First-principles data

- Sc2PSe (space group Pmmn): PBEsol average volume per atom 18.9 Å³ per atom
- GaMnGe (space group P4/nmm), under biaxial strain of +3.6% in the (001) plane, other dimensions fixed: PBEsol (remark: doubtful) net magnetization 0.68 μB per atom; vs experimental value: unstrained GaMnGe (Cu2Sb type, P4/nmm): saturation moment per atom 0.553 μB
- CrSeBr (space group C2/m), spins 120° spiral: rVV10 average nearest-neighbor distance 2.547 angstrom
- AgSbSe (space group Pnma), uniaxially strained by -1.6% along [001]: B3LYP (remark: doubtful: the run may have ended in a false, metastable or unconverged electronic or spin state) calculated Eg (direct) 0.263 eV